Calculated properties

Sn2GeSeTe2 (P3m1), -3% biaxial strain in the (0001) plane; r²SCAN; a-axis lattice constant 4.169 Å; cell length c 23.27 Å; mass density 6.108 g/cm^3; avg. NN distance rNN 2.862 Å; minimum first-shell distance around Ge 2.814 Å; longest Ge–X distance (X = first-shell neighbor) 3.246 Å
C6H8Ga2O4 (P-1); TM (remark: doubtful); hole effective mass (harmonic mean over directions) 1.338 m0
NbSc2Mg2 (I4/mmm); GGA-PBEsol; cell volume per atom 21.4 A^3/atom
Sn2ZrS4Se2 (Cm), +2.4% uniaxial strain along [010]; r2SCAN+D3(BJ); electron effective mass m* 0.62 m0
C4Cl3CoO4Pb (R3); PET-OMat-S+D3(BJ) (machine-learned potential); C11 13.61 GPa; C12 3.08 GPa; C13 1.75 GPa; C33 16.35 GPa; C44 -0.43 GPa
Co2Pt (Fd-3m), spins parallel; r²SCAN; cell volume per atom 12.4 A^3/atom
ThCr2Si2-type BaPd2As2 (I4/mmm); HSE; average DOS within approximately ±0.2 eV of the Fermi level 0.358 states/eV per atom
Al6CuCoPt4 (I4/mmm), -1% biaxial strain in the (001) plane; r²SCAN; a-axis lattice constant 4.267 Å; cell length c 17.91 Å; mass density 10.84 g/cm^3; avg. NN distance rNN 2.562 Å; minimum first-shell distance around Al 2.535 Å; longest Al–X distance (X = first-shell neighbor) 3.108 Å